{"compound": "orthorhombic V3Ru(001)", "space_group": "Cmcm", "system": "6.3 Å slab", "method": "HSE06 hybrid DFT", "remark": "doubtful: it includes the strain energy of another functional's geometry", "surface energy per unit area [J/m²]": 3.30}
{"compound": "VMoN", "space_group": "P4/nmm", "system": "(100) surface, 5.8 Å film", "method": "r2SCAN meta-GGA", "surface energy per unit area [J/m²]": 2.70}
{"compound": "Ba2HfS2Se2", "space_group": "I4/mmm", "system": "(001) surface, 16.2 Å film", "method": "r2SCAN meta-GGA", "surface energy per unit area [J/m²]": 0.31}
{"compound": "orthorhombic ordered Cd0.2Zn0.8Se0.8Te0.2(010)", "space_group": "Imm2", "system": "8.2 Å slab", "method": "PET-MAD-S 1.6 (machine-learned potential)", "surface energy per unit area [J/m²]": 0.38}
{"compound": "monoclinic B4P2AsSb(010)", "space_group": "Cm", "system": "8.4 Å slab", "method": "DFT (PBEsol)", "surface energy per unit area [J/m²]": 1.64}
{"compound": "tetragonal TaPt2(001)", "space_group": "I4/mmm", "system": "16.8 Å slab", "method": "PET-MAD-S 1.6 (machine-learned potential)", "surface energy per unit area [J/m²]": 2.34}
{"compound": "AgAl7", "space_group": "R-3m", "system": "(11-20) surface, 7.2 Å film", "method": "DFT-LDA", "remark": "doubtful: it includes the strain energy of another functional's geometry", "surface energy per unit area [J/m²]": 1.12}
{"compound": "hexagonal ordered Mg2RhSn0.5Ge0.5(11-20)", "space_group": "P-6m2", "system": "8.8 Å slab", "method": "PET-OMat-S (machine-learned potential)", "surface energy per unit area [J/m²]": 0.93}
{"compound": "Hf3Ti2C5", "space_group": "Immm", "system": "(010) surface, 4.5 Å film", "method": "MACE-MPA-0 (machine-learned potential)", "surface energy per unit area [J/m²]": 1.98}
{"compound": "rhombohedral CsTlO2(11-20)", "space_group": "R-3m", "system": "5.3 Å slab", "method": "WC", "surface energy per unit area [J/m²]": 0.44}
{"compound": "orthorhombic HfSnGe2O8(010)", "space_group": "Cmmm", "system": "9.9 Å slab", "method": "DFT (PBEsol)", "surface energy per unit area [J/m²]": 1.27}
{"compound": "tetragonal VHfTaC3(100)", "space_group": "I4mm", "system": "9.4 Å slab", "method": "r2SCAN meta-GGA", "surface energy per unit area [J/m²]": 3.18}